Computed values

Q: What does r²SCAN+rVV10 give for the band of the torsion of OH bonded to Si (the higher in wavenumber of 2 such; one mode per cell) at the reacting site after the step O-H* + SiPh(OMe)3 → O-SiPh(OMe)2* + MeOH on α-cristobalite SiO2(101) with 4.9 single silanols per nm² (1.6 nm² cell) (remark: the product may have lower forms)?
A: The assigned motion's contribution to the vibrational band is 56 %.

Task: estimate the RPBE//rev-vdW-DF2 result for adsorbed Al(CH3)3Cl on W(110) (remark: the same calculation in rev-vdW-DF2 missed its lab check; a bond is so stretched that an adsorbate may be little more than its pieces; some starts fell apart, so it may be short-lived).
Answer: formation energy referenced to solid Al and gas-phase CH4, HCl and H2 -0.06 eV

Task: estimate the rev-vdW-DF2 result for Rh(acac)2 adsorbed on Al/Rh-terminated RhAl(110) (acac: acetylacetonate).
Answer: q_ads (Bader) -2.26 e, ΔWF on adsorption, 1.77 nm² per adsorbate -0.94 eV and largest harmonic frequency of the adsorbed species 3058 cm⁻¹

Q: What does LAK on r²SCAN geometries give for an O atom (bonded to 2 In and 2 Zn; 2.88 Å from the defect) at an O vacancy holding one H (charge -1; as H on metal; the missing O was bonded to 3 In; nearest metals In at 2.1 Å, In at 2.1 Å, In at 2.3 Å, In at 3.5 Å and Zn at 3.5 Å) in amorphous In-Zn oxide (In:Zn = 1:5) (remark: such values missed their lab check; a learned potential made the glass; it may ionize in a larger cell; metals trap two of the electrons, and in HSE06 such forms are almost never as stable as charge +1)?
A: The oxygen-17 quadrupolar coupling C_Q is -2.66 MHz.

Q: What does DFT-HSE06 give for the Ir interstitial in zinc-blende GaAs (μ_tot(q = +1) = 2 μB, μ_tot(q = 0) = 1 μB, q = +1 in a metastable atomic configuration) (remark: the spin is unsure)?
A: The generalised configuration coordinate offset ΔQ between the +1 and 0 charge states is 4.99 amu^½ Å and the maximum ionic displacement between the +1 and 0 charge states is 0.29 Å.

Q: What does r²SCAN+rVV10 give for an Al atom (in AlCl2; bonded to 2 Cl, and to 3 Rh of the surface) of the adsorbed product of the step AlCl3 → AlCl2* + Cl* on adsorbate-free Rh (111) facet (adsorption density 1.01 nm⁻²) (remark: the product may have lower forms)?
A: The shortest Al-Cl bond distance is 2.10 Å, the max. Al-Cl bond distance is 2.24 Å, the minimum adsorbate–substrate bond length d(Al–Rh) is 2.44 Å, the maximum Al–Rh bond distance to the substrate is 2.86 Å and the height above the topmost non-hydrogen atom of the adsorbate-free surface is 2.0 Å.

Task: estimate the transition-state theory on HSE06//r²SCAN+rVV10 with r²SCAN+rVV10's prefactor result for one Al adatom on H/Si(100)-(2×1) with H–Si–Si–H dimers (remark: the same calculation in r2SCAN+rVV10 missed its lab check on barriers; may depend on the cell and k-mesh).
Answer: single-path hopping rate in the most favorable direction at 25 °C 5.3e+10 s⁻¹ and single-path hopping rate in the most favorable direction at 100 °C 1.2e+11 s⁻¹

Task: estimate the r²SCAN with semicore states result for an O atom (bonded to 2 In and 1 Zn at 1.90 to 2.14 Å) in a-InGaZnO4 (low density, 4.75 g/cc) (undefected host, quenched structure no. 1) (remark: such values missed their lab check; a learned potential made the glass).
Answer: oxygen-17 quadrupolar coupling C_Q 4.89 MHz

Q: What does CCSD(T)//PBE0-D3(BJ) give for the gas-phase reaction [Mg(iPr)2]2 → 2 Mg(iPr)2 (remark: not checked against measurements)?
A: The dissociation enthalpy ΔH at 298 K is 116.7 kJ/mol.

Q: What does DFT-HSE06 give for As substituting for O in tausonite (SrTiO3)?
A: The distance between As and its nearest neighbor Ti in the -1 charge state is 2.25 Å and the As displacement from the ideal lattice site, charge state -1 is 0.19 Å.

Task: estimate the r²SCAN+rVV10 result for tricarbonyl(trimethylenemethane)ruthenium adsorbed on wz-CoO(0001) with 5.7 bridging OH nm⁻², as a model of the native oxide on cobalt (1.40 nm² surface unit cell).
Answer: shortest adsorbate–surface H–Co distance (H of the adsorbate, Co of the surface) 2.53 Å and total Bader charge of the adsorbed molecule -0.04 e

Q: What does r²SCAN+rVV10 give for an unsupported 12-cation-layer slab model of the (10-10) surface of α-Al2O3 (corundum, R-3c) (both surfaces with 3 × (2 F in place of one O) per 62 Å² cell each, indexed to a 4.8 Å × 4.8 Å × 13.0 Å cell) (remark: not checked against measurements)?
A: The interlayer spacing between cation layers 1 and 2 (numbered from the surface, averaged over both faces) is 1.368 Å, the interlayer spacing between cation layers 2 and 3 (numbered from the surface, averaged over both faces) is 1.394 Å, the interlayer spacing between cation layers 3 and 4 (numbered from the surface, averaged over both faces) is 1.357 Å, the interlayer spacing between cation layers 4 and 5 (numbered from the surface, averaged over both faces) is 1.377 Å, the interlayer spacing between cation layers 5 and 6 (numbered from the surface, averaged over both faces) is 1.368 Å and the interlayer spacing between cation layers 6 and 7 (numbered from the surface, averaged over both faces) is 1.374 Å.

Q: What does DFT-r2SCAN give for an O atom (bonded to 3 In and 1 Zn; 3.60 Å from the defect) at an O vacancy (charge +2; the missing O was bonded to 4 In; nearest metals In at 2.4 Å, In at 2.4 Å, In at 2.5 Å, In at 2.7 Å and Zn at 3.0 Å) in In-Zn-O in the amorphous phase (In:Zn at. ratio 1:2) (remark: not checked against measurements; a learned potential made the glass; the structure isn't a minimum in HSE06; without the cell's charged background, about 0.2 eV higher per unit of positive charge; with the core hole its sign may differ)?
A: The initial-state O 1s core-level binding energy shift relative to the O average in the defect-free film is 0.12 eV and the defect-induced initial-state shift in the O 1s binding energy of the same atom is -0.16 eV.

Task: estimate the DFT-r2SCAN result for an O atom (neighbours Ga at 1.82 Å (which has 3 O), Ga at 1.88 Å (4 O), Zn at 2.03 Å (3 O); 2.59 Å from the defect) at an O vacancy (charge +1; the missing O was bonded to 2 Ga and 2 Zn; nearest metals Ga at 1.9 Å, Zn at 1.9 Å, Zn at 2.5 Å, Zn at 3.0 Å and Ga at 3.1 Å) in amorphous Ga-Zn oxide (Ga:Zn = 1:1) (remark: a learned potential made the glass; this form is never the stable one in HSE06).
Answer: s-orbital spin population in the atom's PAW sphere 0.010 electrons and spin-up minus spin-down p occupancy of the atom's PAW sphere 0.076 electrons

Q: What does LAK on r²SCAN geometries give for an O atom (bonded to 1 In and 2 Ga at 1.84 to 2.21 Å) in In-Ga-O in the amorphous phase (In:Ga at. ratio 1:5) (undefected host, quenched structure no. 2) (remark: such values missed their lab check; a learned potential made the glass)?
A: The oxygen-17 quadrupolar coupling C_Q is 5.18 MHz.

Task: estimate the DFT-r2SCAN result for the F-43m InAs host with silicon incorporated at 3.7% of the indium lattice positions (6.6×10²⁰ cm⁻³) (neutral dopant repeated periodically, cell clamped at the dopant-free r2SCAN+rVV10 lattice, SO coupling ignored) (remark: the same calculation in HSE06 missed its lab check).
Answer: rigid-band blue shift of the absorption edge of the undoped host at the same electron density 1.449 eV, electron optical mass (pristine host, rigid-band model, same carrier concentration) 0.239 m_0 and unscreened Drude plasma frequency of the pure host with equivalent rigid-band electron doping 1.95 eV

Task: estimate the B2GP-PLYP-D3(BJ)//ωB97X-D3(BJ) result for the gas-phase dissociative ionization e⁻ + BMe2(NCO) → BMe(NCO)⁺ + CH3 + 2 e⁻ (remark: not checked against measurements).
Answer: thermochemical reaction threshold ΔE(0 K) 10.49 eV

Q: What does RPBE//rev-vdW-DF2 give for the reaction Ru(dmpd)2(g) + 7 HCHO(g) → Ru(s) + 7 C2H2(g) + 7 CO(g) + 11 H2(g) (dmpd: 2,4-dimethylpentadienyl) (remark: this method missed its lab check, putting depositions too far uphill)?
A: The reaction energy (electronic) is 17.97 eV, the reaction Gibbs energy at 200 °C with all gaseous species at partial pressures of 1 bar is 3.77 eV, the reaction Gibbs energy at 300 °C with all gaseous species at partial pressures of 1 bar is 1.36 eV and the reaction Gibbs energy at 400 °C with all gaseous species at partial pressures of 1 bar is -1.07 eV.

Q: What does DFT-r2SCAN give for Ru substituting for Sc at the (111) superlattice intrinsic stacking fault (SISF) in Al3Sc [Pm-3m, No. 221] (fault vector 1/3[-1-12])?
A: The Bader charge on Ru at the site closest to the fault plane is -2.78 e, the nearest-neighbour distance of Ru at the site closest to the fault plane is 2.541 Å, the net atomic charge of Ru from Bader analysis, far from the fault is -2.85 e, the nearest-neighbor distance of Ru far from the fault is 2.468 Å and the relaxation volume Ω_rel in the bulk-like region distant from the fault is -7.7 Å^3.

Task: estimate the HSE06 ΔSCF on r²SCAN+rVV10 geometries result for an N atom (bonded to 2 C and Hf) of intact adsorbed HfCp(NMe2)3 on clean monoclinic HfO2(-111) surface (adsorption density 0.76 nm⁻²) (remark: not checked against measurements).
Answer: N 1s core-level shift relative to N bonded to 2 C and one Hf in gas-phase CpHf(NMe2)3 -0.53 eV

Task: estimate the PBEsol ΔSCF on r²SCAN+rVV10 geometries result for an S atom (bonded to H and C, and to Cu of the surface) of intact adsorbed MeSH on bare Cu(111) (coverage 1.14 per nm²) (remark: not checked against measurements).
Answer: core-level S 2p3/2 binding-energy shift (relative to S bonded to H and C in gaseous MeSH, after adding the adsorbate-free surface's work function) -0.88 eV

Q: What does CCSD(T)//ωB97X-D3(BJ) give for the gas-phase dissociative electron attachment e⁻ + SiH3(OSiMe3) → SiH3 + OSiMe3⁻ (remark: not checked against measurements)?
A: The thermochemical reaction threshold ΔE(0 K) is 2.51 eV.

Q: What does rev-vdW-DF2 give for an ordered monolayer of the carboxylic acid C13H10O2 (R-COOH → RCOO* + ½ H2, R = biphenyl-4-yl) on bare (100)-oriented TiN surface (packing density 4.48 molecules/nm², 2 per supercell)?
A: The average number of bonds between adsorbate and surface, N_b is 2 per molecule and the average adsorbate–substrate bond length d(O–Ti) is 2.06 Å.

Task: estimate the r²SCAN+rVV10//rev-vdW-DF2 result for the reaction MoCp2* + O* → Mo(cyclo[CCHCHCHCH])(Cp)* + OH* on Mo(321) (remark: the same calculation in rev-vdW-DF2 missed its lab check; the barrier may be far too high, as the path may not begin at the reactant's lowest pose).
Answer: activation energy E_a (reference: reactants adsorbed separately) 1.72 eV

Q: What does CCSD(T)//PBE0-D3(BJ) give for the gas-phase reaction TiH(NEt2)3 → Ti(NEt2)2 + HNEt2 (remark: not checked against measurements)?
A: The molar enthalpy of reaction, Δ_rH_m, at 298 K is 274.0 kJ/mol.

Q: What does ωB97M-V//ωB97X-D3(BJ) give for the gas-phase ion-pair formation e⁻ + Rh(EtCp)(C2H4)2 → Rh(EtCp)(C2H4)⁻ + C2H4⁺ + e⁻ (remark: not checked against measurements)?
A: The thermochemical reaction threshold ΔE(0 K) is 10.80 eV.

Task: estimate the r²SCAN+rVV10 result for the reaction SiH2CH3* → SiH(CH3)* + H* (decomposition of an adsorbed fragment; the group's H moves to a surface Ge atom that is three or more bonds from its site, and its Si atom bonds to a surface Ge atom that is two bonds from its site) at the two atoms of one dimer (Ge-SiH2CH3 and Ge-H) on otherwise unpassivated Si(001)-(2×1) with Ge in the topmost layer (surface cell area 2.36 nm²) (remark: not checked against measurements; a state with two lone dangling bonds may have a lower, spin-polarized form).
Answer: E_rxn 0.06 eV

Task: estimate the DFT-HSE06 result for wurtzite AlN alloyed with Sc at 29.2% of the cation sites (zero stress, one Al34Sc14N48 special quasirandom structure (SQS), single-domain).
Answer: stiffness tensor element c11 325 GPa, stiffness tensor element c12 148 GPa, stiffness tensor element c13 132 GPa, stiffness tensor element c33 232 GPa and stiffness tensor element c44 106 GPa

Task: estimate the LAK ΔSCF on r²SCAN geometries result for a Ti atom (bonded to 3 N at 2.02 to 2.08 Å, 1 O at 2.18 Å and 1 Hf at 2.87 Å; in the electrode's outer plane) in a stack of m-HfO2(001) with TiN(111) top and bottom electrodes (remark: atoms' shifts narrowly missed their lab check; one small model of the interface).
Answer: BE(Ti 2p3/2) from the Fermi level after calibration against a single measured line 454.29 eV and Ti 2p core-level shift (CLS) with respect to the mean line inside the electrode -0.79 eV

Q: What does HSE06 on r²SCAN geometries give for B on Ga's site at the coherent twin boundary on (111) in GaSb [F-43m] (a rotation twin, charge 0) (remark: not checked against measurements)?
A: The segregation energy at the site closest to the fault plane (negative = bound) is 0.033 eV and the segregation energy at the lowest-energy site near the fault (negative = bound) is -0.011 eV.

Q: What does DFT-r2SCAN give for polar orthorhombic ZrO2 (space group 29) with cation-site Ba at 3.12% and compensating O vacancies on 1.56% of the O sublattice ((001) film with ε_xx = ε_yy = -1% in the film plane, one quasirandom Zr31BaO63 supercell, monodomain, index 1 for the long axis, index 3 for the polarization direction relative to fluorite) (remark: not checked against measurements)?
A: The stiffness tensor element c11 is 376 GPa, the stiffness tensor element c22 is 354 GPa, the stiffness tensor element c33 is 368 GPa, the stiffness tensor element c23 is 124 GPa, the stiffness tensor element c13 is 112 GPa and the stiffness tensor element c12 is 150 GPa.

Task: estimate the LAK + Boltzmann transport with a constant mean free path result for C14 TaCr2 (at the r2SCAN equilibrium geometry) (remark: the same calculation in r2SCAN missed its lab check; the mean Hall coefficient's sign depends on the scattering that is assumed).
Answer: normal Hall coefficient at 295 K (low field along a, negative for n-type conduction) -0.357 ×10⁻¹⁰ m³/C, low-field ordinary Hall coefficient R_H at 295 K for B ∥ c 0.077 ×10⁻¹⁰ m³/C and ordinary Hall coefficient R_0 in the weak-field limit at 295 K, averaged over directions (negative for electron-like carriers) -0.213 ×10⁻¹⁰ m³/C